{"formula": "tetragonal KNa2At3", "sg": "I4/mmm, No. 139", "xc": "r²SCAN with spin–orbit coupling", "valence-band spin splitting [meV]": 0.00, "valence-band linear Rashba/Dresselhaus spin-splitting coefficient [eV Å]": 0.00, "spin splitting Δ_CB [meV]": 0.00, "k-linear conduction-band spin-splitting coefficient [eV Å]": 0.00}
{"formula": "IrB", "sg": "Cmcm", "xc": "r2SCAN", "second-order elastic constant C44 [GPa]": 26.6, "second-order elastic constant C55 [GPa]": 227, "second-order elastic constant C66 [GPa]": 52.2}
{"formula": "monoclinic In2NpBr6", "sg": "P2_1/c, No. 14", "xc": "r²SCAN+rVV10 shifted to the HSE06 gap", "computed absorption onset energy minus bandgap [eV]": 0.13, "direct-transition absorption onset at α = 10 × 10⁴ cm⁻¹ [eV]": 3.54, "direct-transition absorption coefficient α(589 nm) [per μm]": 1.6, "ideal solar conversion efficiency of a 0.5 micron thick PV cell without phonon-assisted absorption [%]": 19.5}
{"formula": "Zn2GaAl4", "sg": "R-3m", "xc": "r2SCAN", "unscreened intraband plasma energy [eV]": 10.56, "lowest bare plasma energy over all polarisations [eV]": 10.39, "ħω of the lowest plasmon [eV]": 14.87, "Q_LSP (−ε′/ε″) at 633 nm": 1.4, "α_s (opaque sample) [%]": 11, "visible light transmittance of a 10 nm film [%]": 7}